[PBEsol, at the excited state's structure] KGd(CO3)2 in C2/c, No. 15: Ce³⁺ 5d-to-CB energy separation ΔE = 0.58 eV